aqueous half-reaction [Fe(NH3)(H2O)5]³⁺ + e⁻ ⇌ [Fe(NH3)(H2O)5]²⁺ by r²SCAN-D4/SMD//B3LYP-D4 with no outer waters and a literature proton hydration energy (remark: the same calculation in ωB97M-V/SMD missed its lab check; the method's mean absolute error on like measurements is 0.26 V) => standard reduction potential vs. SHE 1.06 V
amorphous Al2O3 on amorphous In3GaZn2O8, O atom (bonded to 1 Ga at 1.81 Å, 1 Zn at 1.87 Å and 1 In at 2.15 Å; 4.9 Å from the defect's centre; 1.8 Å into the amorphous In3GaZn2O8 from the interface) at an O vacancy (charge 0; 0.1 Å into the amorphous In3GaZn2O8 from the interface) in a stack by HSE06 ΔSCF (remark: atoms' shifts narrowly missed their lab check; one small model of the interface; not converged with the cell's size) => O 1s XPS peak shift toward higher binding energy from the average position inside the amorphous In3GaZn2O8 before the defect is introduced -0.80 eV
gaseous SnH(NH2)2, name: diamidohydridotin by CCSD(T)//ωB97X-D3(BJ) (remark: not checked against measurements) => IP_vert 7.41 eV, IE_ad 6.63 eV, EA (vertical) 1.19 eV, adiabatic EA 1.92 eV, anion vertical electron detachment energy (VEDE) 2.66 eV
adsorbate-free W(110), surface W atom (bonded to 10 W, and to Cl and Mo of the adsorbate; 0.1 Å above the adsorbate-free surface's top heavy atom; one of 2 alike) beside reacted MoOCl4 (split into Cl2Mo (on W), O (on W) and 2 × Cl (on W)), surface coverage 0.88 nm⁻² by r²SCAN+rVV10 (remark: other products may be lower) => shortest W-W bond distance 2.69 Å, largest bonded W–W distance 3.20 Å, bond length between surface W and adsorbate Cl 2.54 Å, bond length between surface W and adsorbate Mo 3.16 Å
formation of [RuF(OH)3(H2O)2] and H2O from [Ru(OH)4(H2O)2] and HF in aqueous solution by ωB97M-V/C-PCM//B3LYP-D4 with no outer waters (remark: not checked against measurements, and ωB97M-V/SMD's mean absolute error on binding constants is 8.1 log units) => logarithmic equilibrium constant log K at 25 °C 7.4
the gas-phase dissociative ionization e⁻ + Ir(SiH3)(CO) → Ir(SiH3)⁺ (rearranged) + CO + 2 e⁻ by CCSD(T)//ωB97X-D3(BJ) (remark: not checked against measurements) => thermochemical threshold at 0 K 9.60 eV
gaseous MoO(NMe2)⁻, triplet, anion of: (dimethylamido)oxomolybdenum by B2GP-PLYP-D3(BJ)//ωB97X-D3(BJ) (remark: spin-contaminated) => ΔE_elec (quintet − triplet) 0.31 eV
Er-doped polar orthorhombic ZrO2 (Pca2₁) with Er on 6.25% of cation sites and charge-compensating vacancies on 1.56% of O sites, zero external stress, single Zr30Er2O63 SQS cell, concerted ferroelectric switching via tetragonal geometry by PBEsol (remark: the same calculation in r2SCAN+rVV10 missed its lab check; real films switch at far lower fields) => intrinsic coercive field for forward switching, from the steepest slope of the energy path 7.6 MV/cm, intrinsic E_c from the steepest slope of the path (backward) 6.1 MV/cm
reaction Ru(C2H5)Cp(CO)2* + O* → Ru(C2H5)Cp(CO)* + CO2* on Ru(10-15) by harmonic transition-state theory on optB88-vdW//rev-vdW-DF2 (remark: the same calculation in rev-vdW-DF2 missed its lab check on barriers; a lower path, on which other bonds change too, may exist; a much lower path may exist) => log₁₀(k_1/s⁻¹), forward step, per site with θ = 1 for each adsorbed reactant, T = 200 °C -9.4, log₁₀(k_1/s⁻¹), forward step, per site with θ = 1 for each adsorbed reactant, T = 300 °C -5.4, log₁₀(k_1/s⁻¹), forward step, per site with θ = 1 for each adsorbed reactant, T = 400 °C -2.6, log10 of the reverse rate constant in s⁻¹ at 300 °C, per site at unit coverages -11.9
Si(100)-(2×1), with one NH2 and one H on each dimer, and every NH2 on the same side of the row, etch step (*Si)2(*SiH)Si(NH2) + HF(g) + H2O(g) → (*Si)(*SiH)SiF(NH2) + *SiH + H2O(g) (HF breaking the Si-Si back bond, with H2O as the proton's relay), 1.18 nm² cell by transition-state theory on r²SCAN+rVV10 (remark: this method missed its lab check on barriers) => log10 of the elementary-step rate constant in s⁻¹ from the adsorbed state at T = 25 °C -17.7, log10 of the elementary-step rate constant in s⁻¹ from the adsorbed state at T = 250 °C -4.9, log10 of the elementary-step rate constant in s⁻¹ from the adsorbed state at T = 600 °C 1.9
α-cristobalite SiO2(101) with 4.9 single silanols per nm², Cl atom (in Cl2HHf; bonded to Hf; one of 2 alike) of the adsorbed product of the step O-HfCl3* + H2 → O-HfHCl2* + HCl (earlier: HfCl4 binds at O-H and loses Cl as HCl), coverage 0.61 per nm² by HSE06 ΔSCF on r²SCAN+rVV10 geometries (remark: not checked against measurements; the product may have lower forms) => E_B(Cl 2p3/2) − E_B(Cl 2p3/2, Cl bonded to Hf in HfCl4 gas) -1.51 eV
SiO2 on (001) silicon, Si dangling bond (backed by three Si, a model of the Pb1 centre) with added S near the interface, at a depth of 0.7 Å in the Si from interface 2 by r2SCAN (remark: one site in one model; the site was built around H, so may be tight; a lower structure may be missing; not checked against measurements) => passivation reaction energy (negative if exothermic) exchanging atoms with orthorhombic S8 (Fermi level at mid-gap of Si) -0.54 eV, passivation reaction energy (negative if exothermic) from H2S, releasing H2 (Fermi level at mid-gap of Si) -0.26 eV
gaseous FeF2(CO)2, name: dicarbonyldifluoroiron by ωB97M-V//ωB97X-D3(BJ) (remark: a ground state's spin is unsure; spin-contaminated) => E(anion, optimized) − E(anion, neutral geometry) -1.06 eV
clean molybdenum (110) surface, reaction MoCl5 → MoCl4* + Cl* at a full inhibitor layer of 1,2,4-triazole (bound by triazole → C2H3N3*; 2.6 per nm²), at a gas pressure of 10 Pa, in a 1.54 nm² simulation cell by transition-state theory on rev-vdW-DF2//r²SCAN+rVV10 (remark: not checked against measurements; an upper limit; with estimated vibrations) => lg(r_net / s⁻¹) per site, competing pathways excluded, T = 250 °C 4.1, lg(r_net / s⁻¹) per site, competing pathways excluded, T = 400 °C 4.1, lg(r_net / s⁻¹) per site, competing pathways excluded, T = 550 °C 4.0
gas-phase dissociation ZnMe(OMe) → Zn(OMe) + CH3 by PBE0-D3(BJ)//ωB97X-D3(BJ) (remark: not checked against measurements) => energy required to break the bond at T = 0 K 3.12 eV
amorphous Al2O3 on an amorphous SiO2 substrate, Si atom (bonded to 4 O at 1.56 to 1.79 Å; 2.8 Å from the defect's centre; 0.4 Å into the amorphous Al2O3 from the interface) at an O vacancy (charge +2; 0.6 Å into the amorphous Al2O3 from the interface) in a stack by r²SCAN ΔSCF on HSE06 geometries (remark: atoms' shifts narrowly missed their lab check; one small model of the interface; the frozen core made Si's shifts 12% too large in test molecules) => Si 2p core-level shift relative to the same atom in the defect-free structure 2.16 eV
beta-Ga2O3 (#12), N_O defect, charge +2, spin 1/2, on the O site with 3 Ga at a mean 1.91 Å, about C1 symmetry, nucleus: Ga with 3 O at 1.81 to 1.84 Å and 1 N at 1.95 Å, 1.95 Å from the atom with the most spin by PBEsol on HSE06 geometries => nuclear quadrupole coupling constant (NQCC) of gallium-69 18.4 MHz, site spin magnetisation (Voronoi-cell integration) 0.003 electrons
hydroxylated monoclinic HfO2(-111), with 2.3 terminal OH and 2.3 bridging OH per nm², C atom (bonded to 3 H and C; one of 2 alike) of intact adsorbed acetone, coverage 0.76 per nm² by HSE06 ΔSCF on r²SCAN+rVV10 geometries (remark: not checked against measurements; a bond of the surface opens) => core-level C 1s binding-energy shift (relative to C bonded to 3 H and C in gaseous acetone) -1.17 eV
cubic Y2O3 (Ia-3), interstitial H, charge -1, C3 symmetry, local vibrational mode: the 2nd highest of 2 by r2SCAN => Δω_harm (H→D at the defect) -267.0 cm^-1, harmonic H/D frequency ratio with the defect's H replaced by D 1.368
gaseous AlH(NMe2)2, name: bis(dimethylamido)hydridoaluminium by ωB97M-V//ωB97X-D3(BJ) => IP_vert 8.02 eV
loss of a C atom from CNH2* to the Al-terminated RuAl(100) surface, leaving NH2* + C* by optB88-vdW//rev-vdW-DF2 (remark: not checked against measurements) => energy of reaction with all species adsorbed separately -0.87 eV
Al segregant at the Σ11 (113)[1-10] STGB in fcc Ir, one segregated atom for every 0.86 nm² of boundary by r2SCAN (remark: this method missed its lab check) => segregation energy at the most stable site, relative to a substitutional site in bulk Ir (negative = favorable segregation) -0.21 eV
face-centered cubic Rh, substitutional vanadium by PBEsol (remark: this method missed its lab check) => diagonal component of the isotropic elastic dipole tensor, P_11 = P_22 = P_33 (positive for lattice expansion) -1.7 eV
Os (#194), Ru diffusing by the vacancy mechanism, on the Os sublattice, in a pair with one Os vacancy by PBEsol on r²SCAN geometries (remark: not checked against measurements) => in-plane migration barrier, (001) plane 3.26 eV, upper bound on the migration barrier for three-dimensional diffusion 3.41 eV, energy of the highest solute–vacancy exchange transition state above the lowest-energy solute–vacancy pair 2.98 eV, vacancy–solute binding energy, positive for attraction 0.04 eV